Formula, Method, Adsorbate net charge from Bader charge analysis [e], Change in work function due to adsorption of one adsorbate per 0.93 nm² [eV], Highest harmonic vibrational frequency of the adsorbate [cm-1]
CH₃C(O)₂CHC(CH₃)O on Ru(101̄1), rev-vdW-DF2, -1.54, -0.73, 3064